## clean RuAl(110), Cl atom (bonded to Al and 2 Ru of the surface; one of 2 alike) of reacted SOCl2 (split into OS (on Al and Ru) and 2 × Cl (on Al and Ru)), surface coverage 1.00 nm⁻²
PBEsol ΔSCF on r2SCAN+rVV10 geometries results
remark: not checked against measurements; other products may be lower
core-level Cl 2p3/2 binding-energy shift (relative to Cl bonded to S in gaseous SOCl2, after adding the adsorbate-free surface's work function): -2.67 eV

## fluorine substituting for oxygen in amorphous InGaZnO₄ generated with a cooling rate of 3 K/ps, n-type limit (E_F at the CBM), chemical potentials set by ½F₂ and ½O₂, original first shell of the O site: Ga at 1.84 Å, In at 2.06 and 2.12 Å
HISS results
remark: a learned potential made the glass; not checked against measurements; one site in one model
formation energy (charge +1): -0.17 eV
formation energy (charge -1): 0.75 eV

## amorphous Al₂O₃ surface with an OH density of 7.2 nm⁻², reaction AlMe3 → AlMe2* + Me* (AlMe3 = trimethylaluminium) at a full inhibitor layer of (dimethylamino)trimethylsilane (bound by SiMe3(NMe2) + H* → SiC3H9* + C2H7N; 2.7 per nm²), less one molecule per cell,, 1.11 nm² surface unit cell
optB88-vdW//r2SCAN+rVV10 results
remark: not checked against measurements; from a constrained structure, not a true saddle; one patch of a glass that a learned potential made; the slab has a lower form
transition-state energy (relative to the separated reactants): 0.21 eV
activation barrier (from the adsorbed state): 2.05 eV
shift of the transition-state energy by the inhibitor (inhibited less uninhibited surface, each at its best site): 1.39 eV

## AlN(10-10), with one F on each top Al and one H on each top N, after adsorbing 6.5 HF per nm², removal of one surface atom as AlF3(g), surface unit cell of 0.93 nm²
HSE06//r2SCAN+rVV10 results
remark: not checked against measurements; a rebuilt layer, which a real surface needn't reach; an upper bound
removal energy (at the easiest site found, with any ligands taken from the surface): 2.68 eV